According to r2SCAN meta-GGA, Sr3SeTe2 (space group P-3m1) has a formation enthalpy of -2.14 eV atom⁻¹. According to DFT-LDA, TlAlPAs (space group P-4m2) (remark: doubtful: it includes the strain energy of another functional's geometry) has a formation enthalpy of -0.15 eV atom⁻¹. According to DFT-LDA, PtSn2Se6 (space group R-3) has a formation enthalpy of -0.41 eV atom⁻¹. According to revTPSS, SnSe (space group I4/m) (remark: doubtful: it includes the strain energy of another functional's geometry) has a formation enthalpy of -0.39 eV atom⁻¹. Experimentally, SnSe (Pnma) has a formation enthalpy of -94.1 kJ/mol (298 K). At the PET-OMat-S (machine-learned potential) level, Ir2BiSbP2 (space group P2_1) shows a formation enthalpy of -0.46 eV atom⁻¹. At the r2SCAN meta-GGA level, K5H4F (space group Immm) shows a formation enthalpy of -0.81 eV atom⁻¹. According to HSE06+D3(BJ), LuScCF2 (space group C2/m) has a formation enthalpy of -2.59 eV atom⁻¹. According to revTPSS, MgScPdCu (space group F-43m) has a formation enthalpy of -0.45 eV atom⁻¹. At the optPBE-vdW level, TaNb2Os3Rh6 (space group C2/m) shows a formation enthalpy of -0.39 eV atom⁻¹. According to TM, Pb4SSe2Te (space group R3m) (remark: doubtful: it includes the strain energy of another functional's geometry) has a formation enthalpy of -0.52 eV atom⁻¹. At the r2SCAN+SOC level, ZnCuGaAl (space group Cmme) shows a formation enthalpy of 0.01 eV atom⁻¹. According to r2SCAN meta-GGA, Sc2In2GaN5 (space group R-3m) has a formation enthalpy of -0.84 eV atom⁻¹. At the PET-OMat-S (machine-learned potential) level, Mg4SeTe3 (space group Pm) shows a formation enthalpy of -0.96 eV atom⁻¹. According to PBEsol+SOC, Be2SiGeP3Sb (space group P1) has a formation enthalpy of -0.19 eV atom⁻¹. According to DFT (PBEsol), RbLiH2I4 (space group I222) has a formation enthalpy of -0.84 eV atom⁻¹. According to HSE06 hybrid DFT, KBaAs (space group F-43m) has a formation enthalpy of -0.89 eV atom⁻¹.